Calculated properties

Formula; Space group; System; Theory; Remark; Result
ordered Hf0.5Zr0.5O2; Pc; Hf-site Zn, net spin 0 μB at charge 0 and 1 μB at charge -1; hybrid DFT (HSE06); "one charge is never the lowest (negative U); one vibration describes it poorly; from an extrapolated curve; such values missed their lab check"; "S_HR in charge state 0, from the geometry of charge state -1 39; S_HR in charge state -1, from the geometry of charge state 0 130"
AlSb (F-43m) with Si replacing 3.12% of the Sb atoms (5.4×10²⁰ cm⁻³); -; periodic array of neutral dopants, at the undoped r2SCAN+rVV10 lattice, no spin-orbit coupling; TASK on r²SCAN geometries; not checked against measurements; number of delocalised holes introduced per dopant 1
bixbyite diindium trioxide; -; In-site vanadium, charge 0, spin 1, on the In site with 6 O at a mean 2.19 Å, about C2 symmetry, nucleus: In with 6 O at 2.16 to 2.21 Å, 3.34 Å from the atom with the most spin, mean of 2 alike; r²SCAN on HSE06 geometries; -; "¹¹⁵In nuclear quadrupole coupling constant 156 MHz; Voronoi spin population of the atom 0.006 electrons"
amorphous In-Zn-O with In:Zn = 1:3; -; "O atom (neighbours Zn at 1.88 Å (which has 4 O), Zn at 1.91 Å (3 O), Zn at 1.97 Å (4 O); 2.32 Å from the defect) at an O vacancy with one H 3.4 Å away (charge -1; as H on metal; the missing O was bonded to 4 Zn; the metals nearest to the vacant site are In at 1.8 Å, Zn at 1.9 Å, Zn at 1.9 Å, Zn at 2.7 Å and Zn at 3.1 Å)"; DFT (r2SCAN); "such values missed their lab check; a learned potential made the glass; it may ionize in a larger cell; metals trap two of the electrons, and in HSE06 such forms are almost never as stable as charge +1; the sign means little, as η is near 1"; "nuclear quadrupole coupling constant C_Q of ¹⁷O 5.09 MHz; electric-field-gradient (EFG) asymmetry η 0.88"
zirconium(IV) silicate (ZrSiO4); I41/amd; complex of Si-site P and O-site N, charge +1, Cs symmetry; PBEsol at r²SCAN's lattice; -; "⟨d(P–O)⟩ over 3 O neighbors of the defect P 1.551 Å; N-P bond distance at the defect site 1.625 Å"
zinc-blende indium monophosphide; F-43m; In-site K, charge -2, K relaxed off the site, no free-carrier scattering, 1e20 defects/cm³, 300 K, relaxation-time approximation; r²SCAN + T-matrix and Boltzmann transport; "this method missed its lab check on dopants that give free carriers; the defect's scattering is probably a little low"; "ν at 50% cumulative κ_L 0.76 THz; MFP below which phonons contribute 50% of the lattice thermal conductivity 600 nm"
In-Ga-Zn oxide (amorphous, 4:1:1 metal atomic ratio); -; "O atom (bonded to 2 In and 1 Ga; 3.49 Å from the defect) at an O vacancy (charge 0; the missing O was bonded to 3 In; nearest metals In at 1.5 Å, In at 2.3 Å, In at 2.8 Å, In at 3.8 Å and In at 3.9 Å)"; HSE06 on r²SCAN geometries; "such values missed their lab check; a learned potential made the glass; includes a lasting rearrangement of the glass"; nuclear quadrupole coupling constant C_Q of ¹⁷O 4.24 MHz
MgSiO3 in the amorphous state; -; reaction Si-O + HBr → Si-Br + H-O of one molecule with one Si-O bond, at one 1.64 Å bond picked for a low transition state, with the attacked Si bonded to 4 O, and the leaving O to 2 Si and 1 Mg at angles of 124° and 130° to the bond; r²SCAN on r²SCAN+rVV10 geometries; "barely checked against measurements; a learned potential made the glass; other bonds change too; probably about 0.2 eV too low, to judge by coupled cluster on molecules; the search is unsure in glasses with a metal; includes the molecule's move from another atom, where it may react more easily"; E_a (from the molecule's lowest state next to the bond) 0.99 eV
cobalt disilicide (CoSi2); Fm-3m; interstitial F diffusion, under 1 bar of F2, as if the solution stayed dilute and no compound formed; PBEsol + harmonic transition-state theory on rescaled r²SCAN geometries and vibrations; "not checked against measurements; reaching this path from the most stable site may cost more; beyond the dilute limit, so only a formal value"; "base-10 logarithm of the permeability in atoms per meter per second at 100 °C 6.8; base-10 logarithm of the permeability in atoms per meter per second at 400 °C 12.1; base-10 logarithm of the permeability in atoms per meter per second at 800 °C 14.6"
zinc-blende boron nitride; -; B-site Fe, charge -1, spin 2, about D2d symmetry, nucleus: Fe with 4 N at 1.84 Å, part of the defect and with the most spin; hybrid DFT (HSE06); "transition-metal guests' couplings missed their lab check; the orbital term is left out, and may be large"; "isotropic ⁵⁷Fe hyperfine coupling constant A_iso -10.9 MHz; axial component T of the ⁵⁷Fe hyperfine tensor (A∥ = a_iso + 2T) 5.65 MHz"
polar Pca2₁ phase of ZrO2 with 6.25 cat.% Al and 6.25 cat.% Ta; -; (001) film at 0% biaxial strain, one quasi-random Zr28Al2Ta2O64 cell, uniform polarization reversal with oxygen crossing the cation planes, through Pbcm; DFT (PBEsol); "the same calculation in r2SCAN+rVV10 missed its lab check; real films switch at far lower fields"; "forward intrinsic coercive field (maximum-slope estimate from the switching path) 14.4 MV/cm; intrinsic switching field from the maximum slope of the energy path, backward 14.9 MV/cm"
amorphous In-Ga-Zn oxide (In:Ga:Zn = 5:1:6); -; "O atom (bonded to 3 In and 1 Ga; 3.87 Å from the defect) at an O vacancy (charge 0; the missing O was bonded to 3 In; nearest metals In at 1.5 Å, In at 2.2 Å, In at 2.6 Å, In at 3.5 Å and Zn at 3.5 Å)"; DFT (r2SCAN); "such values missed their lab check; a learned potential made the glass; includes a lasting rearrangement of the glass; the sign means little, as η is near 1"; "nuclear quadrupole coupling constant C_Q of ¹⁷O 1.85 MHz; electric-field-gradient (EFG) asymmetry η 0.94"
Ag3Sn; Pmmn; D0a structure, axes b < c < a, in tension along [001], other stresses relaxed; DFT (r2SCAN); "this method missed its lab check; in r2SCAN an instability sets in before the peak"; "theoretical tensile strength, taken at the first true-stress peak 4.90 GPa; ideal strength to Young's modulus ratio 0.075"
clean MgO(100) slab; -; C atom (bonded to H and 2 C, and to Mg of the surface) of intact adsorbed hexafluoroacetylacetone (enol), coverage 0.71 per nm²; r²SCAN on r²SCAN+rVV10 geometries; "at best metastable, as a reacted form is lower; a bond of the surface opens"; "ground-state Bader charge of C -0.10 e; q_Bader(C) with the core hole (hole charge included) -1.27 e; screening electrons gained by the adsorbate with the core hole (Bader count, which overstates charge transfer) 0.18"
silanol-terminated SiO2 (α-cristobalite, (101) face) with 4.9 single ≡Si–OH sites per nm²; -; "Zr atom (in a molecule with no bond to the surface; bonded to 3 N and 5 C) of intact adsorbed ZrCp(NMe2)3, coverage 0.61 per nm²"; PBEsol ΔSCF on r²SCAN+rVV10 geometries; "its lab check passed, but had no case like this; its calibration, in a metal, may not carry over; at best metastable, as a reacted form is lower; less sure for a transition metal in a compound"; Zr 3d5/2 core-level binding energy (CLBE, from the surface's pre-adsorption vacuum level, aligned to one measured peak) 185.90 eV
individual Zr atom on an uncovered RuAl(110) substrate; -; -; transition-state theory on rev-vdW-DF2; the same calculation in r2SCAN+rVV10 missed its lab check on barriers; "hop frequency per pathway in the second easiest direction at 25 °C 1.6e-08 s⁻¹; hop frequency per pathway in the second easiest direction at 100 °C 0.00020 s⁻¹; hop frequency per pathway in the second easiest direction at 250 °C 9.0 s⁻¹; hop frequency per pathway in the second easiest direction at 400 °C 3500 s⁻¹"